Computed values

a free-standing (100) slab of antipolar orthorhombic (Pbca) HfO2 with 3 cation layers (indexed on a 10.0 × 5.2 × 5.0 Å cell, bare) was studied in r2SCAN+rVV10 (remark: the same calculation in HSE06 missed its lab check; it may have no barrier to the lower form; only metastable; the k-mesh can miss a band edge), where its ionisation energy I from bulk Ev at the face with higher E_vac equals 8.09 eV and its E_vac − E_VBM(bulk) on the side with the lower vacuum level equals 7.85 eV.

a free-standing Hf0.5Zr0.5O2 slab (parent phase: polar orthorhombic Pca21, orientation: (111), cation layers: 5) (polar axis c, Hf and Zr in alternate planes, with 4 × (O replaced by 2 F) on each face per 45 Å² cell) was studied in r2SCAN+rVV10 (remark: the same calculation in HSE06 missed its lab check; the k-mesh can miss a band edge), where its ionisation potential from the bulk valence band maximum at the positively polarised face equals 8.66 eV and its ionisation potential from the bulk valence band maximum at the negatively polarised face equals 9.35 eV.

an isolated slab with 2 metal-atom layers built from bulk P21/c ZrO2 in the (-111) orientation (with 4 × (O replaced by 2 F) on each face per 44 Å² cell) was studied in one-shot HSE06 on r2SCAN+rVV10 orbitals and geometries (remark: this method missed its lab check; it may have no barrier to the lower form; only metastable; the k-mesh can miss a band edge), where its ionisation energy I from bulk Ev at the face with higher E_vac equals 10.51 eV and its E_vac − E_VBM(bulk) on the side with the lower vacuum level equals 10.45 eV.